DFT results

Calculations on orthorhombic indium(I) tetraiodoindate(III) (InI₂) in Pnna with r2SCAN+rVV10 shifted to the HSE06 gap yield a calculated energy difference ΔE (absorption onset minus band gap) of 0.52 eV, a direct absorption onset at α = 10 μm⁻¹ of 3.02 eV, a linear absorption coefficient (direct transitions, 589 nm) of 0.00 per μm and an ideal solar cell efficiency for a 0.5 μm thick absorber with direct absorption only of 8.8 %. With r2SCAN+U, we obtain for Na2VCl6 in P21/c an average volume per atom of 23.4 A^3/atom. Calculations on orthorhombic CrSI in Pmmn with r2SCAN+rVV10 yield an average volume per atom of 25.6 A^3/atom. With r2SCAN shifted to the HSE06 gap, we obtain for Bi10Mo3O24 in C2 a direct absorption onset at α = 1 μm⁻¹ of 3.92 eV, a calculated energy difference ΔE (absorption onset minus band gap) of 0.10 eV, a direct absorption onset at α = 10 μm⁻¹ of 4.21 eV, a linear absorption coefficient (direct transitions, 589 nm) of 0.00 per μm and an ideal solar cell efficiency for a 0.5 μm thick absorber with direct absorption only of 0.1 %.